Calculations on a (0 1 0)-oriented surface of Hf3 N6 Ta1 Ti2 (space group C2/m) (4.7 Å film) with r²SCAN yield an electronic density of states near the Fermi level (within about 0.2 eV) of 0.627 states/eV per atom.

Calculations on the (110) surface of MoRu2Ni2 (space group I4mm) (5.5 Å film) with r²SCAN yield an electronic density of states near the Fermi level (within about 0.2 eV) of 1.208 states/eV per atom.

Calculations on a (0001)-oriented surface of Mo2 Ti3 (space group R-3m) (4.6 Å film) with GGA-PBEsol yield an electronic density of states near the Fermi level (within about 0.2 eV) of 1.483 states/eV per atom.

Calculations on a (1 1 0)-oriented surface of Mo5 Ta4 (space group I4/mmm) (20.3 Å film) with r²SCAN yield an electronic density of states near the Fermi level (within about 0.2 eV) of 0.663 states/eV per atom.